We ran r2SCAN+D4 on a neutral Se vacancy (next to 2 Cd and 2 Zn) in Cd3ZnSe4 [Amm2] (32-atom cell, from the pure elements) and found that its defect formation energy is 3.3 eV.